MoW3Se2Te6, sheet by PBEsol -> mean nearest-neighbor separation 2.668 Å, z_max − z_min of the atomic positions 4.160 Å, a-axis lattice constant 6.776 Å, unit-cell edge length b 12.19 Å, W–neighbour distance averaged over the 8 closest atoms 2.736 Å, Mo–neighbour distance averaged over the 8 closest atoms 2.717 Å
trigonal GaIn₂AsSb₂ [P3m1], neutral In-site vacancy (next to 3 As and 1 Sb), 24-atom cell, chemical potentials of the pure elements by PET-OMAD-S (machine-learned potential) -> formation energy E_f 2.7 eV
monoclinic SnGeSe₄ [P2/m], ultrathin sheet, layer count 1 by PBE+D3(BJ) -> electron affinity 5.5 eV
rhombohedral MoS₂ by LDA -> formation energy per atom -1.1 eV atom⁻¹ [observed: MoS2 (P63/mmc): formation enthalpy = -65.8 kcal/mol (298 K, crystalline, fluorine bomb calorimetry)]